DFT results

monoclinic K1 S3 Tl1 Zr1 [P21/m]; r2SCAN+rVV10 shifted to the HSE06 gap; static index of refraction (electronic only) 2.65; optical dielectric constant 7.03; n(589 nm) 3.01; Δn(λ → ∞) 0.263; birefringence at 589 nm 0.402; direct-transition absorption onset at α = 1 × 10⁴ cm⁻¹ 1.97 eV
SrCa2MnCl8 [P2/m]; r2SCAN+U+rVV10 shifted to the HSE06 gap; static index of refraction (electronic only) 1.70; optical dielectric constant 2.89; n(589 nm) 1.72; Δn(λ → ∞) 0.023; birefringence at 589 nm 0.024; ν_d 44